First-principles data

Al5Sb2As3 (Cm); GGA-PBEsol; electron effective mass: 0.33 m0